Compound, Symmetry, Case, Theory, Remark, Result
rhombohedral MgPbSSe, "R3m, no. 160", uniaxially strained by +1.2% along [0001], DFT-LDA, -, mean atomic volume 22.5 Å^3/atom
tetragonal Pd4CuAgSn2, "P4/nmm, no. 129", at 8 gigapascals, r²SCAN, -, N(E) within ~0.4 eV of E_F 0.362 states/eV per atom
monoclinic Ba4Zn2PNAs2, "Pm, no. 6", "-1.5% biaxial strain in (001), no Poisson relaxation", r²SCAN, -, avg. NN distance r_NN 2.484 Å; d_min(N–first shell) 1.913 Å; maximum first-shell bond length around nitrogen 1.913 Å
rhombohedral MgHf2Pt4Zn, "R-3m, no. 166", "+2.4% strain along [0001], no Poisson relaxation", HSE, -, theoretical energy band gap 0.00 eV
orthorhombic CdZnS2, "Amm2, no. 38", -, HSEsol, -, energy at which optical absorption first reaches 10 per micrometre 3.260 eV; reflectance (589 nm) 22.08 %; real refractive index (589 nm) 2.772; imaginary refractive index (589 nm) 0.051; real refractive index (193 nm) 2.070; imaginary refractive index (193 nm) 1.813
monoclinic Sn4H8N2S2, "C2/c, no. 15", +1% isotropic strain within the (001) plane, HSE, -, theoretical energy band gap 2.58 eV
tetragonal ScCu2O4, "I4_1/a, no. 88", -, HSE, -, maximum spin magnetic moment on a single atom 0.450 μ_B
tetragonal Ga2Al4P3Sb3, "P-4m2, no. 115", "-3.6% biaxial strain in (001), no Poisson relaxation", GGA-PBEsol, -, "strain energy per atom 32.70 meV per atom; average in-plane normal stress (+ tensile, − compressive) -6.378 GPa"
NiO, -, "freestanding sheet, using the SnO cell parameters", HSE, -, maximum spin magnetic moment on a single atom 0.000 μ_B
rhombohedral Mg4ZnSe5, "R-3m, no. 166", -, GGA-PBEsol, -, median photon energy of the optical transitions 5.113 eV
monoclinic ZrTa3C4, "C2/m, no. 12", uniaxially strained by -0.8% along [100], PET-OMAD-S (machine-learned potential), -, "strain energy per atom 0.695 meV per atom; σ (uniaxial, tension positive) -2.471 GPa"
tetragonal Mn3Co4Ga, "P4/mmm, no. 123", -, WC, doubtful: it includes the strain energy of another functional's geometry, enthalpy of formation -0.11 eV atom⁻¹
InGaSSe, Pmn21, -, r²SCAN, -, maximum first-shell bond length around sulfur 2.550 Å
rhombohedral Y2Hf2Co3, "R-3m, no. 166", -, DFT-LDA, doubtful: it includes the strain energy of another functional's geometry, enthalpy of formation -0.32 eV atom⁻¹
trigonal Sc2CuInO5, "P3m1, no. 156", -, rev-vdW-DF2, -, mean atomic volume 12.4 Å^3/atom
orthorhombic LuInS3, "Cmc2_1, no. 36", -, HSE06+D3(BJ), -, theoretical minimum vertical band gap 2.947 eV; median photon energy of the optical transitions 6.892 eV
VCu8, I4/mmm, "+4.5% uniaxial strain along [001], other dimensions held", GGA-PBEsol, not the ground state; doubtful, strain energy per atom 13.00 meV per atom
trigonal YLuN2, "P-3m1, no. 164", +1.2% isotropic strain within the (0001) plane, GGA-PBEsol, -, "strain energy per atom 4.655 meV per atom; average in-plane normal stress (+ tensile, − compressive) 4.638 GPa"
orthorhombic IrCo6Ag5, "Cmmm, no. 65", -, r²SCAN, -, theoretical energy band gap 0.00 eV
orthorhombic CH4N2O, "P2_12_12, no. 18", at 2 gigapascals, rVV10, without LO-TO splitting, top zone-centre optical mode 3479 cm^-1
orthorhombic Sr2Fe3O3S2, "Pbam, no. 55", -, r²SCAN, -, magnetic moment per atom 1.16 μ_B/atom
1T-HfTe2, "P-3m1, no. 164", uniaxially strained by +1.6% along [11-20], r²SCAN+D3(BJ), -, "N(E) within ~0.2 eV of E_F 0.144 states/eV per atom; strain energy per atom 1.725 meV per atom; σ (uniaxial, tension positive) 1.165 GPa"
orthorhombic InGa4N2As3, "Imm2, no. 44", -, r²SCAN, -, calculated density 5.831 g/cm^3; avg. NN distance r_NN 2.248 Å; unit cell dimension a 3.756 Å; unit-cell edge length b 3.804 Å; lattice parameter c 25.77 Å; N-site bond length averaged over the 4 nearest neighbours 2.114 Å
hexagonal Sr2CuZn2Sb3, "P6_3/mmc, no. 194", -, GGA-PBEsol, -, enthalpy of formation -0.56 eV atom⁻¹
monoclinic BaCaV2O7, "C2, no. 5", -, r²SCAN, doubtful, hole effective mass m_h* harmonically averaged over directions 4.063 m₀
tetragonal Ni2Cu2Al3, "I4mm, no. 107", -1.2% isotropic strain within the (001) plane, GGA-PBEsol, -, "N(E) within ~0.2 eV of E_F 0.333 states/eV per atom; strain energy per atom 1.131 meV per atom; average in-plane normal stress (+ tensile, − compressive) -1.267 GPa"
orthorhombic ScWFe, "Imma, no. 74", -, MACE-MPA-0 (machine-learned potential), -, enthalpy of formation -0.05 eV atom⁻¹
tetragonal Ta5Cr4, "I4/mmm, no. 139", -2% isotropic strain within the (110) plane, r²SCAN, -, "N(E) within ~0.2 eV of E_F 0.770 states/eV per atom; average in-plane normal stress (+ tensile, − compressive) -6.705 GPa"
CdHg3S4, R3m, -, PBE0, -, theoretical minimum vertical band gap 1.252 eV
tetragonal VGe2, "I4/mmm, no. 139", -, HSE, -, N(E) within ~0.2 eV of E_F 0.324 states/eV per atom; ⟨v_F⟩ 6.547 10⁵ m/s
cubic ScPtCuIn, "F-43m, no. 216", -, r²SCAN+SOC, -, mean atomic volume 16.9 Å^3/atom
rhombohedral CdAl4Sb4Se, "R3m, no. 160", uniaxially strained by +1.2% along [11-20], TASK, -, theoretical energy band gap 1.90 eV